Calculated properties

When Sc4Sb2N (space group I4/mmm) is calculated with r²SCAN, the number of electrons in occupied 2p states per N atom is 4.2 and the barycentre of the filled part of the N 2p band referenced to the Fermi energy is -4.64 eV.
We ran r²SCAN on BaMg3In9 (space group C2/m) and found that its λ at the reflectance dip is 660 nm and its reflectivity at the bottom of the spectral dip is 77 %.
We ran r²SCAN shifted to the HSE06 gap on orthorhombic MgO3Zn2 (space group Immm, orthorhombic) and found that its refractive index in the long-wavelength limit is 1.92, its high-frequency dielectric constant ε∞ is 3.70, its real refractive index (589 nm) is 1.96, its double refraction at long wavelengths is 0.013, its birefringence at a wavelength of 589 nm is 0.014 and its Abbe number Vd is 40.
When orthorhombic BrH2RbS (space group Pmma, orthorhombic) is calculated with r²SCAN+rVV10 shifted to the HSE06 gap, the optical absorption edge at 1 μm⁻¹ (direct transitions only) is 5.46 eV, the calculated offset of the absorption onset above the band gap is 0.12 eV, the optical absorption edge at 10 μm⁻¹ (direct transitions only) is 6.27 eV, the direct contribution to the absorption coefficient at 589 nm is 0.00 per μm and the maximum theoretical PV efficiency for a 0.5-micrometer-thick absorber (direct absorption only) is 0.0 %.
When CsMg4Sb3 (space group P4/mmm) is calculated with r²SCAN+SOC, the magnitude of the valence-band spin splitting is 0.00 meV, the linear spin-splitting coefficient for holes is 0.00 eV Å, the conduction-electron spin splitting is 0.00 meV and the spin-splitting coefficient αCB is 0.00 eV Å.
We ran r²SCAN+rVV10 on tetragonal PSb4Y5 (space group I4/mmm, tetragonal) and found that its bare intraband plasma frequency ħω_p is 1.90 eV, its lowest plasmon energy is 15.22 eV, its solar-weighted absorptance of an optically thick sample is 61 %, its luminous transmittance of a 10 nm thick film is 37 %, its width of the hyperbolic region is 0.00 eV and its average interband ε₂ between 800 and 2500 nm is 8.5.
We ran r²SCAN on monoclinic BaGa2O4 (space group C2, monoclinic) and found that its bulk modulus is 45.9 GPa.
We ran r²SCAN on tetragonal OPtSc2Zr (space group P4/mmm, tetragonal) and found that its EFG tensor eigenvalue Vzz for Sc is 1.43 ×10²¹ V/m², its Sc-site field-gradient asymmetry parameter is 0.49, its absolute value of the nuclear quadrupole coupling constant of scandium is 7.60 MHz, its highest ν_NQR(Sc) is 1.59 MHz, its EFG tensor eigenvalue Vzz for Zr is -0.16 ×10²¹ V/m² and its Zr-site field-gradient asymmetry parameter is 0.00.
When trigonal Al2Cr4Se9 (space group P-3c1, trigonal) is calculated with r²SCAN, the NV (300 K) is 4.9e+18 cm⁻³, the energy offset ΔE to the next same-spin valence band is 0.12 eV and the E_VBM − E_VBM(opposite spin) is 0.13 eV.
When monoclinic BCs3Ge2O7 (space group C2/c, monoclinic) is calculated with r²SCAN, the CBM effective mass is 0.44 mₑ.
We ran r²SCAN on tetragonal Au2LaSn2 (space group P4/nmm, tetragonal) and found that its absorption cross section per particle volume (C_abs/V) for a small sphere immersed in water, 400 to 700 nm is 15 μm²/μm³ and its absorption cross section per particle volume (C_abs/V) for a small sphere immersed in water, 700 to 1350 nm is 5.6 μm²/μm³.
When Cu2ScSb2O4Se2 (space group I4/mmm) is calculated with r²SCAN+rVV10, the number of electrons in occupied 5p states per Sb atom is 1.5, the barycentre of the filled part of the Sb 5p band referenced to the Fermi energy is -5.43 eV, the number of electrons in occupied 2p states per O atom is 5.0, the barycentre of the filled part of the O 2p band referenced to the Fermi energy is -5.07 eV, the number of electrons in occupied 4p states per Se atom is 4.8 and the barycentre of the filled part of the Se 4p band referenced to the Fermi energy is -3.52 eV.
When hexagonal AsNiSr (space group P-6m2, hexagonal) is calculated with r²SCAN, the Drude plasma frequency is 4.29 eV, the root mean square (RMS) electron velocity on the Fermi surface is 5.01 ×10⁵ m/s, the ρ0 × λ is 14.8 ×10⁻¹⁶ Ω m², the ωp,min is 1.37 eV, the Drude plasma energy (maximum over directions) is 5.17 eV and the resistivity–mean free path product along the best axis is 10.7 ×10⁻¹⁶ Ω m².
We ran r²SCAN+rVV10 on C4H5N3I2 (space group P-1) and found that its ⟨V_Bader⟩(C) is 9.4 Å³, its ⟨V_Bader⟩(H) is 6.6 Å³, its ⟨V_Bader⟩(N) is 12.2 Å³ and its ⟨V_Bader⟩(I) is 42.9 Å³.
We ran r²SCAN+U on orthorhombic Mn2O5Si (space group Pnnm, orthorhombic) and found that its EFG tensor eigenvalue Vzz for Si is 2.79 ×10²¹ V/m² and its Si-site field-gradient asymmetry parameter is 0.74.
We ran r²SCAN on alpha-CsF2H (space group I4/mcm, tetragonal) and found that its ⟨V_Bader⟩(Cs) is 35.3 Å³, its ⟨V_Bader⟩(H) is 1.0 Å³ and its ⟨V_Bader⟩(F) is 18.0 Å³.